1. vacant O site near the boundary between non-crystalline Al2O3 and non-crystalline InGaZn4O7, 3.8 Å into the amorphous InGaZn4O7 from interface 2, at a site bonded to 1 Ga + 1 In + 1 Zn: HSE06 (remark: one site in one model; a metastable level; this method missed its lab check) transition level above valence band of amorphous InGaZn4O7 (+1/0) 1.40 eV, transition level below conduction band of amorphous InGaZn4O7 (+1/0) 1.07 eV, transition level above valence band of amorphous Al2O3 (+1/0) 1.61 eV, transition level below conduction band of amorphous Al2O3 (+1/0) 3.82 eV
2. vacant O site near the boundary between non-crystalline HfO2 and non-crystalline InGaZn4O7, 2.9 Å into the amorphous InGaZn4O7 from interface 2, at a site bonded to 1 Ga + 3 Zn: r²SCAN (remark: one site in one model; one charge is only metastable; the glass itself may hold the carrier; a lower structure may be missing; the same calculation in HSE06 missed its lab check) transition level above valence band of amorphous InGaZn4O7 (+2/0) 2.06 eV